Within CCSD(T)//ωB97X-D3(BJ), the gas-phase dissociative ionization e⁻ + NbCl4(SMe) → NbCl4⁺ + SMe + 2 e⁻ (remark: not checked against measurements; some of this molecule's thresholds have a large triples correction) is found to have a thermodynamic threshold (T = 0 K) of 9.90 eV.
Within PBE0-D3(BJ)//ωB97X-D3(BJ), the gas-phase dissociative ionization e⁻ + Si(OMe)3(dmae) → Si(OMe)3 + dmae⁺ (rearranged) + 2 e⁻ (dmae: 2-dimethylaminoethoxo) (remark: not checked against measurements) is found to have a thermodynamic threshold (T = 0 K) of 9.86 eV.
Within ωB97M-V//ωB97X-D3(BJ), the gas-phase dissociative electron attachment e⁻ + NbO(OH)(OiPr)2 → NbO(OH)(OiPr) + OiPr⁻ (remark: not checked against measurements) is found to have a thermodynamic threshold (T = 0 K) of 2.96 eV.
Within B2GP-PLYP-D3(BJ)//ωB97X-D3(BJ), the gas-phase dissociative electron attachment e⁻ + Sn(dmae)2 → Sn(dmae) + dmae⁻ (dmae: 2-dimethylaminoethoxo) (remark: not checked against measurements) is found to have a thermodynamic threshold (T = 0 K) of 2.36 eV.
Within PBE0-D3(BJ)//ωB97X-D3(BJ), the gas-phase dissociative electron attachment e⁻ + YH(NMe2)2 → YH(NMe2) + NMe2⁻ (remark: not checked against measurements) is found to have a thermodynamic threshold (T = 0 K) of 3.16 eV.
the gas-phase dissociative electron attachment e⁻ + SbH2(OSiMe3) → SbH(OSiMe3)⁻ + H was studied in B2GP-PLYP-D3(BJ)//ωB97X-D3(BJ) (remark: not checked against measurements), where its thermodynamic threshold (T = 0 K) equals 1.34 eV.
Within CCSD(T)//ωB97X-D3(BJ), the dissociative (e,2e) ionization of gas-phase Mn(OH)(CO)3 to OH⁺ and neutral Mn(CO)3 (remark: not checked against measurements; some of this molecule's thresholds have a large triples correction; spin-contaminated) is found to have a thermodynamic threshold (T = 0 K) of 17.69 eV.
Within CCSD(T)//ωB97X-D3(BJ), the gas-phase dissociative electron attachment e⁻ + BMe2(acac) → BMe(acac) + CH3⁻ (acac: acetylacetonato) (remark: not checked against measurements) is found to have a thermodynamic threshold (T = 0 K) of 2.21 eV.
Within CCSD(T)//ωB97X-D3(BJ), the gas-phase dissociative ionization e⁻ + GeH3(OtBu) → GeH2(OtBu) + H⁺ + 2 e⁻ (remark: not checked against measurements) is found to have a thermodynamic threshold (T = 0 K) of 17.14 eV.
Within ωB97M-V//ωB97X-D3(BJ), the gas-phase dissociative ionization e⁻ + SbMe2(NEt2) → SbMe(NEt2)⁺ + CH3 + 2 e⁻ (remark: not checked against measurements) is found to have a thermodynamic threshold (T = 0 K) of 8.72 eV.
the gas-phase dissociative electron attachment e⁻ + Zr(NHtBu)(OMe)3 → Zr(NHtBu)(OMe)2⁻ + OCH3 was studied in r²SCAN-D4//ωB97X-D3(BJ) (remark: not checked against measurements), where its thermodynamic threshold (T = 0 K) equals 4.46 eV.
the gas-phase dissociative ionization e⁻ + Ge(vinyl)3 → Ge(vinyl)2⁺ + C2H3 + 2 e⁻ was studied in CCSD(T)//ωB97X-D3(BJ) (remark: not checked against measurements), where its thermodynamic threshold (T = 0 K) equals 10.29 eV.
Within ωB97M-V//ωB97X-D3(BJ), the gas-phase dissociative electron attachment e⁻ + Co(CO)2(NO)(PMe3) → Co(CO)2(PMe3)⁻ + NO (remark: not checked against measurements; the double hybrid and the other functionals disagree; spin-contaminated) is found to have a thermodynamic threshold (T = 0 K) of 1.29 eV.
the gas-phase dissociative ionization e⁻ + Pt(CO)3(SMe2) → Pt(CO)3 + Me2S⁺ + 2 e⁻ was studied in r²SCAN-D4//ωB97X-D3(BJ) (remark: not checked against measurements), where its thermodynamic threshold (T = 0 K) equals 8.97 eV.
the gas-phase dissociative ionization e⁻ + P(NEt2)2(OH) → P(NEt2)(OH) + NEt2⁺ (rearranged) + 2 e⁻ was studied in B2GP-PLYP-D3(BJ)//ωB97X-D3(BJ) (remark: not checked against measurements), where its thermodynamic threshold (T = 0 K) equals 8.06 eV.
Within CCSD(T)//ωB97X-D3(BJ), the gas-phase dissociative electron attachment e⁻ + BCl2(OtBu) → BCl(OtBu)⁻ (as loosely held pieces) + Cl (remark: not checked against measurements) is found to have a thermodynamic threshold (T = 0 K) of 3.70 eV.